Simulation summary

Within DFT-PBEsol, In<sub>2</sub>NAs (space group R3m) is found to have a DOS within ~0.2 eV of E<sub>F</sub> of 0.186 states/eV per atom and an avg. Fermi velocity v<sub>F</sub> of 3.812 10⁵ m/s. Within HSE06@PBE, an ordered Si<sub>0.5</sub>Sn<sub>0.5</sub>(10-10) slab (space group P6<sub>3</sub>mc) (11.0 Å film, hydrogen-capped) is found to have an electron affinity of 3.40 eV. The point defect Mn<sub>Ni</sub> in L12-ordered NiPt<sub>3</sub> (1 in 8) was studied in DFT (r2SCAN) (remark: doubtful), where its energy of substitution equals -1.78 eV. HfTiV2O8 (space group Cm) was studied in PBEsol+U, where its highest spin magnetic moment among all atomic sites equals 1.011 μB. Within PBE+rVV10L, PdNiGe<sub>2</sub> (space group Pmn2<sub>1</sub>) (remark: doubtful: it includes the strain energy of another functional's geometry) is found to have a heat of formation of -0.37 eV/atom. a Fe<sub>2</sub>PtNi(110) slab (space group Pmmm) (4.2 Å film) was studied in WC, where its electron work function equals 4.97 eV. Y<sub>3</sub>Sc<sub>3</sub>FeSbP (space group Pm) was studied in DFT (r2SCAN), where its mean Sb–neighbor distance (9 nearest neighbors) equals 3.132 Å and its mean P–neighbor distance (9 nearest neighbors) equals 2.981 Å. Within DFT (r2SCAN), the point defect v<sub>N</sub><sup>0</sup> (next to 5 Hf and 1 Zr) in ordered Hf<sub>0.75</sub>Zr<sub>0.25</sub>N (space group P4/mmm) (32-atom cell) is found to have a DOS within ~0.4 eV of E<sub>F</sub> of 0.296 states/eV per atom. Within PBE+D3(BJ), an isolated sheet of Sc<sub>2</sub>SeTe<sub>2</sub> (space group R-3m) (3 layers) is found to have an electron work function of 5.11 eV. A neutral S vacancy (next to 3 Hg and 1 Zn) in CdHgZn2S4 (space group P3m1) (under +2.4% of biaxial strain in the (0001) plane, 32-atom cell, from the pure elements) was studied in AM05 (remark: doubtful: it includes the strain energy of another functional's geometry), where its E<sub>form</sub> equals 1.71 eV. Ga3Al2P2As3 (space group Imm2) was studied in DFT-PBE, where its heat of formation equals -0.43 eV/atom. Within DFT-PBE, the point defect v<sub>Te</sub><sup>0</sup> in ordered MgSe<sub>0.75</sub>Te<sub>0.25</sub> (space group P3m1) (32-atom cell, from the pure elements) (remark: doubtful: it includes the strain energy of another functional's geometry) is found to have an E<sub>form</sub> of 2.69 eV. Within DFT-PBE, Ti<sub>2</sub>CrN<sub>3</sub> (space group I4/mmm) is found to have a volume per atom of 9.3 Å³ per atom. Fe<sub>3</sub>NiP<sub>2</sub> (space group Pmn2<sub>1</sub>) was studied in DFT (r2SCAN) (remark: doubtful: it includes the strain energy of another functional's geometry), where its heat of formation equals -0.36 eV/atom. cubic BAs was studied in PBE+rVV10L (remark: doubtful: it includes the strain energy of another functional's geometry), where its heat of formation equals -0.02 eV/atom. Sb substituting for Si in beta-Si3N4 (space group P63/m) (1 in 12) was studied in DFT-PBEsol, where its a-axis lattice constant equals 7.711 Å, its unit-cell parameter c equals 2.972 Å, its doped-site bond distance d<sub>avg</sub>, averaged over the 4 nearest neighbours equals 2.040 Å and its per-atom volume change ΔV/V<sub>0</sub> equals 4.166 %.